Computed values

Formula; Symmetry; System; Theory; Remark; Result
SrLa3MgAlO8; No. 38; -; r2SCAN, of the electrons alone, at long wavelengths; -; "birefringence 0.066; refractive index 2.062"
Zr2ZnAs; No. 11; (100) facet; PET-MAD, on structures that it relaxed and DFT didn't; on (100), next to Zn and Zr; energy of CO's fragments side by side by a learned potential, which relaxed the structures -3.27 eV
orthorhombic nickel(II) arsenate; -; (131) facet; r2SCAN+U; -; surface energy 1.18 J/m²
Zn2AuAlS4; No. 121; -; r2SCAN+rVV10; -; "elongation of the equilibrium shape 1.09; flatness of the equilibrium shape 1; share of the equilibrium shape on its main form of face 50 %; mean surface energy of the equilibrium shape 0.57 J/m²; formation energy of a 5 nm particle -0.748 eV per atom; sphericity of the equilibrium shape 0.93"
Ca2PdZn; No. 11; -; r2SCAN; -; formation energy -0.52 eV per atom
Dy5SiS5; C2/m; -; r2SCAN; -; "shear modulus 51 GPa; Young's modulus 125 GPa"
PbBiO2Cl; No. 63; -; r2SCAN+rVV10; -; formation energy -1.49 eV per atom
Cs2TaNiS4; C2/c; -; r2SCAN+rVV10; -; "density 4.41 g/cm³; energy above competing phases 11 meV/atom; cohesive energy 4.66 eV/atom"
tungsten hexaazide (W(N3)6); No. 147; Rh_i center; r2SCAN+rVV10, against HSE06's band edges; -; defect's deepest level, from the nearer band edge 0.78 eV
SrCu2O3; Cmmm; -; r2SCAN+U; -; volume 13.2 Å³ per atom
La24ScTi7O48; No. 8; -; HSE06; the magnetic order is undecided; net magnetic moment 0.01 μB per atom
CdBe4Te5; No. 119; (1110) facet; r2SCAN+rVV10; -; "semilocal electron affinity 3.16 eV; semilocal ionisation energy 5.11 eV"